First-principles data

r2SCAN run on Cu10Te4S13 (space group Cm) finished: bulk/shear modulus ratio = 2.00, compressional wave velocity = 3.94 km s⁻¹, vt = 2.16 km s⁻¹, mean sound velocity vm = 2.41 km s⁻¹, Debye temp. = 263 K, minimum lattice thermal conductivity = 0.62 W/mK
r2SCAN+rVV10 run on C5H8N2O3 (space group P2_1) finished: energy above the convex hull = 165 meV atom⁻¹, atomization energy per atom = 4.65 eV atom⁻¹, ρ = 1.64 g/cm^3
r2SCAN+U run on Cs2NiPd3F12 (space group C2/m) finished: principal component of the electric field gradient at the cesium site = -3.92 ×10²¹ V/m², electric field gradient asymmetry η at the cesium nucleus = 0.07, magnitude of CQ(Cs) = 0.325 MHz, Cs NQR frequency ν_NQR (highest line) = 0.070 MHz, principal component of the electric field gradient at the nickel site = -5.01 ×10²¹ V/m², electric field gradient asymmetry η at the nickel nucleus = 0.13
HSE06 run on LiSrP3O9 (space group P-1) finished: calculated min. direct gap = 7.66 eV, calculated band-gap energy (incl. SOC) = 7.64 eV
HSE06 run on Rb3La2PuO6 (space group C2/m) finished: calculated bandgap energy = 2.4 eV
r2SCAN run on YSc4Ag5 (space group P4/mmm) finished: minimum scandium–silver bond distance d_min = 2.92 angstrom, minimum yttrium–silver bond distance d_min = 3.15 angstrom
r2SCAN run on Sc3PdPt2In3 (space group P-62m) finished: formation enthalpy = -1.0 eV atom⁻¹
HSE06 run on PaAsTe (space group I4/mmm) finished: calculated bandgap energy = 0.0 eV
r2SCAN run on Zr2Cu2SnSiAs2 (space group P-4m2) finished: perceptual lightness L* = 76, a* value = 0.00, colour coordinate b* = 3, CIELAB chroma C* = 3
r2SCAN run on SrPt3Si2 (space group P6_3/mmc) finished: bulk resistivity times mean free path along the axis where the product is largest = 113 ×10⁻¹⁶ Ω m²
GW (G₀W₀@r2SCAN) run on KCo2Se2 (space group I4/mmm) finished: calculated bandgap energy = 0.6 eV
r2SCAN+rVV10 run on C10H18Cu3N4O16P4 (space group P-1) finished: bulk modulus K = 47 GPa
r2SCAN+rVV10 run on C11H22N2S4 (space group P21) finished: electron effective mass along b = 1.8 mₑ, electron effective mass me* at 11° to [101] = 4.5 mₑ, electron effective mass me* at 21° to [10−1] = 14 mₑ
r2SCAN+rVV10 run on K3AlP2 (space group P-1) finished: average Bader charge of K = 0.75 e, average Bader charge of Al = 2.02 e, average Bader charge of P = -2.14 e
r2SCAN+rVV10 run on LuTe3 (space group Cmcm) (remark: metallic, and in good metals electrons carry most of the heat) finished: bulk/shear modulus ratio = 1.94, compressional wave velocity = 3.18 km s⁻¹, vt = 1.76 km s⁻¹, mean sound velocity vm = 1.96 km s⁻¹, Debye temp. = 190 K, minimum lattice thermal conductivity = 0.39 W/mK
r2SCAN run on Ti4CNS2 (space group P-3m1) finished: ε′(633 nm) = -0.03, imaginary part of the dielectric constant at a wavelength of 633 nm = 15
r2SCAN run on ZrPdP (space group Pnma) finished: average Bader charge of Zr = 1.60 e, average Bader charge of Pd = -0.49 e, average Bader charge of P = -1.11 e
r2SCAN run on Y11Co4Zn9 (space group Cmmm) finished: formation enthalpy = -0.3 eV atom⁻¹
r2SCAN run on Y3Ag2Sn4 (space group C2/m) finished: bulk resistivity times mean free path along the axis where the product is largest = 44.0 ×10⁻¹⁶ Ω m²
r2SCAN run on Sc3CuAg2 (space group P4/mmm) finished: principal component of the electric field gradient at the copper site = 0.68 ×10²¹ V/m², electric field gradient asymmetry η at the copper nucleus = 0.00, magnitude of CQ(Cu) = 3.60 MHz, Cu NQR frequency ν_NQR (highest line) = 1.80 MHz, principal component of the electric field gradient at the silver site = -0.99 ×10²¹ V/m², electric field gradient asymmetry η at the silver nucleus = 0.00
r2SCAN+U run on Ge2VO6 (space group P21/c) finished: stiffness coefficient c44 = 61.2 GPa, stiffness coefficient c55 = 51.2 GPa, stiffness coefficient c66 = 56.3 GPa, stiffness coefficient c15 = 10.2 GPa, stiffness coefficient c25 = -0.8 GPa, stiffness coefficient c35 = 1.3 GPa
r2SCAN+U+rVV10 run on TlMoOI4 (space group C2) finished: average Bader charge of Tl = 0.60 e, average Bader charge of Mo = 1.83 e, average Bader charge of O = -0.95 e, average Bader charge of I = -0.37 e
r2SCAN run on Sr2MgIr2 (space group Immm) finished: dNN(Ir–Ir) = 2.55 angstrom, minimum magnesium–iridium bond distance d_min = 2.71 angstrom, minimum strontium–iridium bond distance d_min = 3.20 angstrom
r2SCAN+rVV10 run on Na2YbCdSb2 (space group Pmc2_1) finished: stiffness coefficient c11 = 71.8 GPa, stiffness coefficient c12 = 23.9 GPa, stiffness coefficient c13 = 20.7 GPa, stiffness coefficient c22 = 63.7 GPa, stiffness coefficient c23 = 19.0 GPa, stiffness coefficient c33 = 60.4 GPa
r2SCAN run on La4Pd5Cu2 (space group P2/m) finished: R(450 nm) = 44 %, R(550 nm) = 44 %, R(633 nm) = 46 %, R(650 nm) = 46 %
HSE06 run on SrCo2(PO4)2 (space group P-1) finished: calculated bandgap energy = 4.8 eV
r2SCAN+rVV10 run on KBi2Cl7 (space group P-1) finished: calculated min. direct gap = 3.89 eV, calculated band-gap energy (incl. SOC) = 3.03 eV
r2SCAN+U run on Ba4Y2Fe2O11 (space group Pmc21) finished: hole effective mass along a = 2.5 mₑ, effective mass of holes in the c direction = 2.7 mₑ, hole effective mass along b = 5.3 mₑ
r2SCAN run on Ca2Pd3AuSb4 (space group P-4m2) finished: mean Ca Bader volume = 15.4 Å3, mean Pd Bader volume = 23.0 Å3, mean Au Bader volume = 24.9 Å3, mean Sb Bader volume = 26.5 Å3
r2SCAN+U run on Ba3Cr2TaO9 (space group Ama2) finished: minimum chromium–oxygen bond distance d_min = 1.92 angstrom, minimum tantalum–oxygen bond distance d_min = 1.98 angstrom, minimum barium–oxygen bond distance d_min = 2.82 angstrom
r2SCAN+rVV10 run on P2S3 (space group P2_1/c) finished: mean P Bader volume = 17.9 Å3, mean S Bader volume = 25.8 Å3
r2SCAN run on Ni5CuZn6 (space group Cmmm) finished: principal component of the electric field gradient at the copper site = -0.47 ×10²¹ V/m², electric field gradient asymmetry η at the copper nucleus = 0.94, magnitude of CQ(Cu) = 2.51 MHz, Cu NQR frequency ν_NQR (highest line) = 1.43 MHz